Computed values

Within one-shot HSE06 on r²SCAN+rVV10 orbitals and geometries, a (10-10)-cut slab of B4 (wurtzite, P63mc) AlN with 6 cationic layers and vacuum on both sides (3×2, bare, 1 Ga for Al per cell (92 Å²), dopants in the cation layer just beneath the outermost one) (remark: not checked against measurements) is found to have a solution energy (taking up wurtzite GaN and giving off wurtzite AlN) of 0.012 eV per Ga.

a free-standing (-111) film of 6 cation layers cut from monoclinic (P21/c) Hf0.5Zr0.5O2 (Hf and Zr in alternate planes, bare, doped with 2 Ga for Hf and 1 O vacancy per 44 Å² cell, dopants in the outermost cation layer) was studied in r²SCAN+rVV10 (remark: not checked against measurements), where its solution energy (taking up β-Ga2O3 and giving off monoclinic HfO2) equals 0.489 eV per Ga and its change on doping in the vacuum-level step (face near the dopants minus far face) equals 0.17 eV.

a freestanding ZrO2 membrane with (001) faces and 6 cation layers, derived from the monoclinic P21/c polymorph (2×1 cell, bare, 2 Ga on Zr sites and 1 O vacancy per 54 Å² cell, dopants in the outermost cation layer) was studied in LDA on r²SCAN+rVV10 geometries (remark: not checked against measurements), where its solution energy (taking up β-Ga2O3 and giving off monoclinic ZrO2) equals 0.018 eV per Ga and its change on doping in the vacuum-level step (face near the dopants minus far face) equals -0.01 eV.